DFT results

r2SCAN gives a near-interface As dangling bond back-bonded to one Al, one Ga and one In in Al2O3/As-terminated In0.5Ga0.5As(001) (1.0 Å into the In0.5Ga0.5As from interface 2, the lower As-terminated (001) face of In0.5Ga0.5As against Al2O3, total charge 0, reaction: As• + H2 → As-H + H) (remark: one path at one site in one model; the released atom ends up bonded, not free; not checked against measurements) a forward barrier height of 0.77 eV.
r2SCAN gives Zr substituting for C in 4H-CSi (on the 2a site with 4 Si neighbours at a mean 1.89 Å) (remark: the spin is unsure) an unpaired-electron count n_unp at a net charge of +4 of 0.0, an unpaired-electron count n_unp at a net charge of +3 of 1, an unpaired-electron count n_unp at a net charge of +2 of 0.0, an unpaired-electron count n_unp at a net charge of +1 of 1, an unpaired-electron count n_unp at a net charge of 0 of 0.0 and an unpaired-electron count n_unp at a net charge of -1 of 1.